Calculated properties

| Formula | Symmetry | System | Theory | Remark | Result |
|---|---|---|---|---|---|
| non-crystalline In–Ga–Zn oxide with [In]:[Ga]:[Zn] = 2:1:3 | - | O atom (bonded to 2 In and 1 Zn; 3.49 Å from the defect) at an O vacancy holding one H (charge +1; as H on metal; the missing O was bonded to 3 In; nearest metals In at 2.1 Å, In at 2.2 Å, In at 2.6 Å, Ga at 2.7 Å and Ga at 3.2 Å) | HSE06 on r²SCAN geometries | such values missed their lab check; a learned potential made the glass | quadrupole coupling C_Q of ¹⁷O 5.54 MHz |
| α-cristobalite SiO2(101) with 4.9 Si-H per nm² | - | etch step (*O)3SiH + H2O(g) → (*O)2SiH(OH) + *OH (H2O breaking the Si-O back bond), 1.63 nm² cell | RPBE//r²SCAN+rVV10 | not checked against measurements | adsorption energy before reaction (negative if bound) 0.09 eV; reaction energy (from the separated reactants to the product) 0.98 eV; reaction energy (from the separated reactants to the product, at the best site found) 0.34 eV |
| chlorine-passivated Si0.5Ge0.5(100)-2×1 surface with a single Cl bonded to every dimer atom | - | etch step (*Ge)SiCl3 + H(g) → *Ge• + SiHCl3(g) (H• breaking the last Si-Ge back bond, from the Si side; once the site has reacted with 2 Cl2), at a site with one Si that starts bonded to Cl at 2.07, Cl at 2.07, Cl at 2.08, Cl at 2.69 and Ge at 2.55 Å, whose 2.55 Å bond breaks, 1.22 nm² cell | HSE06-D3(BJ)//r²SCAN+rVV10 | not checked against measurements; includes the strain of a crowded layer; may include the relief of strain in an etched pit; one random arrangement of the alloy; other bonds change too | reaction energy (from the separated reactants to the separated products) -3.39 eV |
| trimolybdenum silicide | Pm-3n | Cl randomly substituted for Mo, 6.2 per 100 lattice sites, or 8% of the Mo sites | PBEsol | many defects may have changed form on relaxing | typical distance from Cl to the nearest Cl 3.27 Å; typical distance from Cl to the nearest Si 2.52 Å; typical distance from Cl to the nearest Mo 2.40 Å; typical distance from Si to the nearest Si 4.01 Å; typical distance from Si to the nearest Mo 2.62 Å; typical distance from Mo to the nearest Mo 2.44 Å |
| (2,4-dimethylpentadienyl)(ethylcyclopentadienyl)ruthenium adsorbed on bare β-Mo2N(001) | - | coverage 0.69 per nm², intact | rev-vdW-DF2 | the same calculation in r2SCAN+rVV10 missed its lab check; partly dissociated, with a bond stretched by over 18%; the surface is metastable, as it has a lower form | adsorption energy (negative if bound) -3.31 eV |
| phosphorus-substituted AlN in the layered hexagonal structure held planar, with 4.17% of anion sites occupied by P | - | stress-free, Al48P2N46 cell | LDA | not checked against measurements | lattice constant a 3.299 Å; lattice constant c 4.201 Å |
| short-circuited ZrN(111)/Ga0.67Sc0.33N(0001)/ZrN(111) capacitor with a wurtzite film and N-terminated electrodes | - | 8 cation planes thick, ordered alloy with zigzag chains of the rarer cation, rock-salt ZrN strained to fit the film, abrupt single-domain model, at the interface that the polarization points away from | r²SCAN+rVV10 | not checked against measurements; an electrode reconstructed | areal density of contacts from the film's N to the electrode's Zr 7.0 per nm²; shortest length of contacts from the film's N to the electrode's Zr 2.08 Å; mean length of contacts from the film's N to the electrode's Zr 2.08 Å; areal density of contacts from the film's Ga to the electrode's Zr 14.1 per nm²; shortest length of contacts from the film's Ga to the electrode's Zr 3.35 Å; mean length of contacts from the film's Ga to the electrode's Zr 3.38 Å |
| non-crystalline Ta2O5 | - | reaction Ta-O + HBr → Ta-Br + H-O of one molecule with one Ta-O bond, at one 2.01 Å bond picked for a low transition state, with the attacked Ta bonded to 5 O, and the leaving O to 3 Ta at angles of 100° and 141° to the bond | PBE0-D3(BJ) on r²SCAN+rVV10 geometries | a learned potential made the glass; the attacked bond doesn't fully break | theoretical gap of the cell at Γ (at the transition state) 4.72 eV; theoretical gap of the cell at Γ (in the product) 4.51 eV |
| 3C-carborundum | F-43m | B-on-C substitution next to a B-on-C substitution, 3C polytype, charge +1, spin 1/2, about Cs symmetry, nucleus: Si with 2 C at 1.83 to 1.84 Å and 2 B at 1.98 Å, 1.98 Å from the atom with the most spin | HSE06 | probably depends on the cell's size | net spin on the atom (in its Voronoi cell) -0.006 electrons; net s spin on the atom (in its PAW sphere) -0.002 electrons; net p spin on the atom (in its PAW sphere) -0.009 electrons; net d spin on the atom (in its PAW sphere) 0.006 electrons |
| pristine bixbyite-type In2O3(111) | - | O atom (in CHO2; bonded to C, and to In of the surface; one of 2 alike) of reacted HCOOH (split into CHO2 (on In) and H (on O)), coverage 0.56 per nm² | r²SCAN on r²SCAN+rVV10 geometries | other products may be lower | Bader charge of O (ground state) -1.27 e; Bader charge of O (with the core hole, counting its charge) -0.73 e; adsorbate's gain of Bader electrons with the core hole (which overstates the charge transfer) 0.20; range of the initial-state O 1s shifts over the like atoms (highest less lowest) 0.05 eV |
| CdF2(111) facet | - | reaction Cd* + F* + H(Me2amd)(g) → Cd(Me2amd)* + HF(g) (Me2amd = N,N'-dimethylacetamidinate) at a top Cd atom (originally bonded to 7 F), 1.50 nm² cell | RPBE//r²SCAN+rVV10 | not checked against measurements; a state may be metastable | reaction energy of the ligand's uptake 1.08 eV |
| HCOOH(ads) → COOH(ads) + H(ads) on Ir(211) at a CH2CHCH2 precoverage of 1.8 nm⁻² | - | 1.09 nm² cell | RPBE//rev-vdW-DF2 | the clean surface's value is doubtful | energy of the transition state less that on the clean surface, both relative to the gas 0.22 eV |